1. fourth transition state in the aqueous cleavage of the Si-O bond of SiF3-OSi(NH2)3 (a cluster model of silicon oxynitride) by HF2⁻, 3 further explicit waters, etchant at 1 mol/L, associative path; at this point: Si-O breaks: ωB97M-V/SMD//B3LYP-D4 Si-O Wiberg bond order (bond to the leaving group) 0.65, intrinsic atomic orbital partial charge on the central silicon atom 2.03 e, IAO partial charge of the leaving oxygen atom -1.02 e
2. the second transition state in the aqueous cleavage of the Si-O bond of Si(OSiH3)(OH)2-OSiH3 (a cluster model of SiO2) by water (helped by H2SO4), 3 further explicit waters, etchant at 1 mol/L, its parts already together, associative path; at this point: 2 H transfers: ωB97M-V/SMD//B3LYP-D4 Si-O Wiberg bond order (bond to the leaving group) 0.41, intrinsic atomic orbital partial charge on the central silicon atom 1.88 e, IAO partial charge of the leaving oxygen atom -0.85 e
3. second transition state in the aqueous cleavage of the Si-O bond of Si(OH)3-OZr(OH)3 (a cluster model of a silicate of Zr) by acid hydrolysis with H3O⁺, 3 further explicit waters, etchant at 1 mol/L, associative path; at this point: H transfer: ωB97M-V/SMD//B3LYP-D4 Si-O Wiberg bond order (bond to the leaving group) 0.58, intrinsic atomic orbital partial charge on the central silicon atom 1.88 e, IAO partial charge of the leaving oxygen atom -0.84 e
4. aqueous Si(CH2CH2CF3)(OH)2-OSiH3, before any attack on the bond shown by the dash: ωB97M-V/SMD//B3LYP-D4 Si-O Wiberg bond order (bond to the leaving group) 0.73, intrinsic atomic orbital partial charge on the central silicon atom 1.87 e, IAO partial charge of the leaving oxygen atom -1.02 e, highest occupied orbital eigenvalue ε_H -10.877 eV, lowest virtual orbital energy ε_L (possibly a diffuse state) 0.720 eV
5. SiF3-OSi(OH)3 cluster model of SiO2 at the third transition state of silicon–oxygen bond scission by HF2⁻ in water, 3 further explicit waters, etchant at 1 mol/L, associative path; at this point: H transfer: ωB97M-V/SMD//B3LYP-D4 Si-O Wiberg bond order (bond to the leaving group) 0.42, intrinsic atomic orbital partial charge on the central silicon atom 2.00 e, IAO partial charge of the leaving oxygen atom -0.92 e
6. intermediate in the aqueous cleavage of the Si-O bond of Si(OH)2-O in the ring Si(OH)2O(SiH2O)2 (a cluster model of strained SiO2) by OH⁻, 3 further explicit waters, etchant at 1 mol/L, associative path; at this point: adduct: ωB97M-V/SMD//B3LYP-D4 Si-O Wiberg bond order (bond to the leaving group) 0.63, intrinsic atomic orbital partial charge on the central silicon atom 1.85 e, IAO partial charge of the leaving oxygen atom -1.02 e
7. the second transition state in the aqueous cleavage of the Si-O bond of Si(OH)3-OGa(OH)2(H2O) (a cluster model of a silicate of Ga) by acid hydrolysis with H3O⁺, 3 further explicit waters, etchant at 1 mol/L, associative path; at this point: H transfer: ωB97M-V/SMD//B3LYP-D4 Si-O Wiberg bond order (bond to the leaving group) 0.57, intrinsic atomic orbital partial charge on the central silicon atom 1.89 e, IAO partial charge of the leaving oxygen atom -0.81 e
8. fourth transition state in the aqueous cleavage of the Si-O bond of Si(OSiH3)3-OH (a cluster model of SiO2) by water, 3 further explicit waters, in pure water, associative path; at this point: Si-O breaks: ωB97M-V/SMD//B3LYP-D4 Si-O Wiberg bond order (bond to the leaving group) 0.23, intrinsic atomic orbital partial charge on the central silicon atom 1.88 e, IAO partial charge of the leaving oxygen atom -0.75 e